Task: estimate the LDA on r2SCAN+rVV10 geometries result for a free-standing (010) film of 6 cation layers cut from polar orthorhombic (Pca21) ZrO2 (polar axis c, 2×1 cell, bare, doped with 2 Al for Zr and 1 O vacancy per 54 Å² cell, dopants in the outermost cation layer) (remark: the same calculation in r2SCAN+rVV10 missed its lab check; the doped film is only metastable with the dopants in the middle; includes a rearrangement of a face with the dopants in the middle).
Answer: segregation energy from the film's middle (negative if favorable) -0.543 eV per Al